Q: What does DFT-HSE06 give for SiO2 (Ama2) (at 4 GPa)?
A: The longest O–neighbour distance in the first coordination sphere is 1.610 Å and the volume change is -12.12 %.

Q: What does DFT-HSE06 give for ordered Sn0.75Ge0.25O2 (Immm) (-0.8% isotropic strain within the (001) plane)?
A: The longest O–neighbour distance in the first coordination sphere is 2.077 Å and the ε⊥ (normal to the (001) plane) is 0.261 %.